{"compound": "gaseous SbFCl2⁺", "system": "doublet, cation of: dichlorofluoroantimony", "method": "ωB97X-D3(BJ)", "Hirshfeld charge of the antimony atom [e]": 0.91, "Hirshfeld charge of the fluorine atom [e]": -0.14, "Hirshfeld atomic charge of each Cl [e]": 0.11, "Hirshfeld spin population ρ_spin(Sb)": 0.47, "Hirshfeld spin population ρ_spin(F)": 0.09, "Hirshfeld spin population on each Cl atom": 0.22}
{"compound": "w-GaN with 6.25% Si and 2.08% compensating vacancies on the cation sublattice", "system": "unstressed, disorder represented by a single Ga44Si3N48 quasirandom cell", "method": "DFT-HSE06", "remark": "not checked against measurements", "piezoelectrically stiffened longitudinal sound velocity along the c axis [km s⁻¹]": 8.22}